Computed values

Formula; Space group; Case; Method; Remark; Result
ScPb2NbO6; Pmm2; -; DFT-LDA; doubtful; mh* (harmonic average over directions) 0.555 m0
SnSi4C5; R3m; -1.5% biaxial strain in the (10-10) plane; PBE+D3(BJ); -; mh* (harmonic average over directions) 0.607 m0
Ga2Al2B3As7; No. 119; -; revTPSS; -; mh* (harmonic average over directions) 0.200 m0
Cs2AgYCl6; P4/mmm; -; DFT (PBE); -; mh* (harmonic average over directions) 0.601 m0
Cd3ZnSe4; No. 8; (010) biaxial strain, ε = -2%; GLLB-SC; -; mh* (harmonic average over directions) 0.313 m0
cesium triiodogermanate; No. 160; (11-20) biaxial strain, ε = -0.5%; optB86b-vdW; -; mh* (harmonic average over directions) 0.145 m0
Al2PAs; Cm; -; vdW-DF; -; mh* (harmonic average over directions) 0.313 m0
CuAlSiSe4; I-4; -; rSCAN; doubtful; mh* (harmonic average over directions) 0.693 m0
Pb2ScVO6; Amm2; -; LDA+U; -; mh* (harmonic average over directions) 0.488 m0
Pb2TiSnO6; No. 99; -; vdW-DF-cx; -; mh* (harmonic average over directions) 0.677 m0
lead zirconate titanate 50/50; No. 25; -; r2SCAN meta-GGA; doubtful; mh* (harmonic average over directions) 0.581 m0
beta-NaS; P63/mmc; +1% biaxial strain in the (0001) plane; DFT (PBE); doubtful; mh* (harmonic average over directions) 1.007 m0
orthorhombic zinc silicon nitride; No. 33; +1.5% axial strain in the [100] direction; DFT (PBEsol); -; "mh* (harmonic average over directions) 1.150 m0; strain energy per atom 2.189 meV per atom; uniaxial stress (tension positive) 4.680 GPa"
YInN2; No. 11; -; DFT (PBEsol); -; "mh* (harmonic average over directions) 0.801 m0; E − E(Cmmm ordering) 2.529 meV per atom"
Pb5SeTe4; No. 166; -; DFT-LDA; doubtful; mh* (harmonic average over directions) 0.076 m0
CsCNS; No. 62; -; DFT (PBEsol); -; mh* (harmonic average over directions) 4.346 m0